DFT results

Task: estimate the r2SCAN result for ZrHf3Ca4S12 in Pm.
Answer: hole effective mass (harmonic mean over directions) 0.649 m₀

Task: estimate the PBEsol result for Li substituting for Hg in HgZnS2 in P3m1 (1 in 9).
Answer: lattice parameter a 3.905 Å, unit-cell parameter c 6.563 Å, average distance from the dopant site to its 4 nearest neighbors 2.349 Å and relative variation of the volume per atom -2.070 %

Task: estimate the PBE result for a neutral sodium vacancy (14-fold site) in Pt3NaB in P6/mmm (30-atom cell).
Answer: DOS near EF (about ±0.4 eV) 0.309 states/eV per atom

Task: estimate the PBE result for a neutral aluminum vacancy (next to 6 Al, 1 Cu and 4 Ni) in Al5Cu2Ni2Pt in P3m1 (30-atom cell, from the pure elements) (remark: doubtful: it includes the strain energy of another functional's geometry).
Answer: energy of formation 2.36 eV